Crystal & Symmetry & System & Theory & Result \\
\hline
CuIr2O6 & P42/mnm & (100) surface, ending in 2 O (out of 3 O) over O (out of 3 O) and CuIr2 & DFT-r2SCAN & surface energy 1.9 J/m2 \\
(110)-oriented Zr$_6$ZnSn surface & Pm-3, #200 & terminated by a half-occupied layer of ZnSn, with 2 Zr beneath & DFT-r2SCAN & outer atoms move out from slab middle (Zn) -0.40 Å; outer atoms move out from slab middle (Sn) -0.09 Å \\
CaPt4Au & F-43m & (100) surface, ending in half a plane of Ca over 2 Pt & DFT-r2SCAN & outer atoms move out from slab middle (Ca) -0.21 Å \\
Ni$_2$Ge$_{0.25}$Fe$_{0.75}$O$_4$ & Fd-3m, #227 & random mixed crystal & r²SCAN+U & volume 10 Å³/atom \\